Calculated properties

formula & symmetry & system & method & remark & result \\
\hline
Nb2WCN2 & P3m1 & - & r²SCAN & - & DOS within ~0.2 eV of E$_F$ 0.162 states/eV per atom \\
Ru$_2$Co$_2$CuAl$_3$ & P2/m, monoclinic & - & LDA & - & DOS within ~0.2 eV of E$_F$ 0.985 states/eV per atom \\
ordered Pt$_3$Sb$_{0.5}$P$_{0.5}$ & I4mm, tetragonal & - & r²SCAN & - & DOS within ~0.2 eV of E$_F$ 0.343 states/eV per atom \\
HfNbTi$_2$Si$_4$ & Pmmm, orthorhombic & at 4 GPa & r²SCAN & - & DOS within ~0.2 eV of E$_F$ 0.505 states/eV per atom \\
Hf3Nb3C4 & P3m1 & at 16 GPa & r²SCAN & - & DOS within ~0.2 eV of E$_F$ 0.505 states/eV per atom \\
SnNbGe$_2$ & P-4m2, tetragonal & - & vdW-DF-cx & - & DOS within ~0.2 eV of E$_F$ 0.770 states/eV per atom; Fermi velocity averaged over the Fermi surface 3.436 10⁵ m/s \\
NaBaIn$_2$GaP$_4$ & P-42m, tetragonal & uniaxial strain ε = -4.5% along [001] & r²SCAN & doubtful & DOS within ~0.2 eV of E$_F$ 0.027 states/eV per atom \\
CuIn & P4/mmm, tetragonal & initial structure: P4/mmm & PBE+D2 & - & DOS within ~0.2 eV of E$_F$ 0.342 states/eV per atom; Fermi velocity averaged over the Fermi surface 11.04 10⁵ m/s \\
ordered Ge$_{0.5}$Si$_2$Sn$_{0.5}$C$_2$ & P3m1, trigonal & - & r2SCAN+rVV10 & doubtful & DOS within ~0.2 eV of E$_F$ 0.158 states/eV per atom \\
Pb$_2$ZrNbO$_6$ & P4/mmm, tetragonal & uniaxial strain ε = -1.2% along [100] & GGA-PBEsol & - & DOS within ~0.2 eV of E$_F$ 0.401 states/eV per atom; strain-induced change in total energy 0.336 meV atom⁻¹; uniaxial tensile stress (negative in compression) -0.873 GPa \\
P$_4$Te$_3$ & R-3m, rhombohedral & - & LDA & doubtful & DOS within ~0.2 eV of E$_F$ 0.194 states/eV per atom \\
rock-salt lanthanum antimonide & Fm-3m, cubic & (001) in-plane biaxial strain of +2% & WC+SOC & doubtful & DOS within ~0.2 eV of E$_F$ 0.146 states/eV per atom \\
Pt$_2$Si$_3$ & P6$_3$/mmc, hexagonal & (0001) in-plane biaxial strain of +1.6% & revPBE+SOC & - & DOS within ~0.2 eV of E$_F$ 0.313 states/eV per atom \\
bcc titanium & - & - & rev-vdW-DF2 & - & DOS within ~0.2 eV of E$_F$ 2.191 states/eV per atom; Fermi velocity averaged over the Fermi surface 3.082 10⁵ m/s; energy relative to hcp 100.4 meV atom⁻¹ \\
tetragonal BaFe2As2 & I4/mmm & +3% biaxial strain in the (001) plane, other dimensions held & MS2 & - & DOS within ~0.2 eV of E$_F$ 0.610 states/eV per atom; strain-induced change in total energy 20.78 meV atom⁻¹; avg. in-plane stress (+ = tension) 5.515 GPa \\
TaTiN$_2$ & Imm2, orthorhombic & (010) in-plane biaxial strain of +1% & GGA-PBE & - & DOS within ~0.2 eV of E$_F$ 0.700 states/eV per atom; Fermi velocity averaged over the Fermi surface 2.369 10⁵ m/s; strain-induced change in total energy 3.985 meV atom⁻¹; avg. in-plane stress (+ = tension) 6.652 GPa \\